Simulation summary

Crystal	Theory	Remark	Total activation energy for diffusion along [001] [eV]	Total activation energy for diffusion along [1-20] [eV]	Activation energy in the easiest direction minus the bulk value [eV]	Segregation-corrected activation energy difference, Q$_{gb}$ + E$_{seg}$ − Q$_{bulk}$ (easiest direction) [eV]
platinum diffusion along the Σ5 (210)[001] symmetric tilt grain boundary in fcc copper	r2SCAN	this method missed its lab check	1.27	1.32	-1.04	-1.39